Simulation summary

With CAM-B3LYP, we obtain for PbSnSSe in R3m (remark: doubtful: it relaxed to a cell whose proportions differ from the given one's by over 8%) a volume of 29.6 Å³/atom.
With HSE06+D3(BJ), we obtain for ThSe$_2$Cl$_2$ in C2/m, monoclinic (-3% biaxial strain in the (001) plane) a volume of 27.0 Å³/atom.
With vdW-DF2, we obtain for Ag$_2$TaNb$_5$O$_{16}$ in P1, triclinic a volume of 13.5 Å³/atom.
With HSEsol, we obtain for Sc$_2$AlN$_3$ in P-3m1, trigonal (-1.5% biaxial strain in the (0001) plane) a volume of 9.9 Å³/atom.
With PET-MAD-S 1.6+D3(BJ) (machine-learned potential), we obtain for PN$_2$Cl$_5$ in P1, triclinic a volume of 26.3 Å³/atom.
Calculations on KRb3Ag4Se4 in I4mm with DFT-HSE06 yield a volume of 28.2 Å³/atom.
Calculations on LaTlSe$_2$ in P6$_3$/mmc, hexagonal with PET-OMAD-S (machine-learned potential) yield a volume of 30.7 Å³/atom.
Calculations on Sn$_3$SSe$_2$ in C2/m, monoclinic with PET-OMAD-S (machine-learned potential) yield a volume of 25.4 Å³/atom.
With DFT-HSE06, we obtain for VGeO$_4$ in I-4, tetragonal a volume of 18.4 Å³/atom.
With rSCAN, we obtain for SrZnInGa$_2$ in Imm2, orthorhombic a volume of 22.1 Å³/atom.
With DFT (LDA), we obtain for RbVF$_6$ in R-3m, rhombohedral a volume of 14.0 Å³/atom.
Calculations on In4GaSb5 in I-4 with PET-MAD-S 1.6 (machine-learned potential) yield a volume of 33.7 Å³/atom.
With DFT-PBEsol, we obtain for In2CS in P-4m2 a volume of 20.5 Å³/atom.
With DFT-r2SCAN, we obtain for Sc5BN6 in P2/m a volume of 10.7 Å³/atom.
With r2SCAN+SOC, we obtain for MoVAl6 in P4/mmm a volume of 14.7 Å³/atom.
With DFT (LDA), we obtain for CuInGeS$_4$ in I-4, tetragonal a volume of 21.0 Å³/atom.
Calculations on MnFe$_2$Ni$_3$ in P2/m, monoclinic with MEAM (force field) yield a volume of 11.6 Å³/atom.
Calculations on SrAl$_2$S$_4$ in Cccm, orthorhombic with r2SCAN+D3(BJ)-ATM yield a volume of 23.3 Å³/atom.
With DFT-PBEsol, we obtain for Nowotny–Juza LiZnAs a volume of 16.9 Å³/atom.
With DFT-r2SCAN, we obtain for NbMoVCrC$_2$ in P4mm, tetragonal a volume of 11.5 Å³/atom.
Calculations on Cd4MgZnSe5Te in Cm with PET-OMat-S (machine-learned potential) yield a volume of 29.4 Å³/atom.
With DFT-PBEsol, we obtain for ZnMg$_2$ in I4/mcm, tetragonal a volume of 19.3 Å³/atom.
With DFT-r2SCAN, we obtain for Hf2VSi2Ge in Cmmm a volume of 16.2 Å³/atom.
Calculations on InSnSb in P3m1, trigonal (-0.75% uniaxial strain along [0001]) with OFR2 yield a volume of 28.4 Å³/atom.
With DFT-HSE06, we obtain for Cs2SrPbBi2 in P-4m2 a volume of 48.0 Å³/atom.
With DFT-PBEsol, we obtain for CuHg$_2$GaTe$_3$S in P1, triclinic a volume of 27.9 Å³/atom.
Calculations on NbPtS$_3$Se in P3m1, trigonal with rVV10 yield a volume of 20.3 Å³/atom.
Calculations on IrPt$_2$Al$_2$ in P-3m1, trigonal (at 5 GPa) with PET-OMAD-S (machine-learned potential) yield a volume of 14.6 Å³/atom.
Calculations on PbFCl-type LaSeF with DFT-r2SCAN yield a volume of 20.6 Å³/atom.
Calculations on HfSn3S3Se5 in P3m1 (+1.5% uniaxial strain along [11-20]) with HSE06+D3(BJ) yield a volume of 23.6 Å³/atom.
Calculations on SnSiO3 in R-3 with PET-OMat-S (machine-learned potential) yield a volume of 14.0 Å³/atom.
With DFT-PBEsol, we obtain for K2Sn2PSb in P3m1 a volume of 32.2 Å³/atom.